First-principles data

crystal, case, functional, remark, core-level C 1s binding-energy shift (relative to C bonded to 3 H and Al in gaseous AlMe2(OiPr)) [eV]
α-cristobalite SiO₂(101) with 4.9 Q³ silanols/nm², "C atom (in C4H10AlO4; bonded to 3 H and Al) of the adsorbed product of the step O-AlMe(OiPr)* + O3 → O-AlMe(OCMe2-OOOH)* (earlier: AlMe2(OiPr) monomer binds at O-H and loses Me as CH4), adsorption density 0.61 nm⁻²", HSE06 ΔSCF on r²SCAN+rVV10 geometries, not checked against measurements; the product may have lower forms, -0.60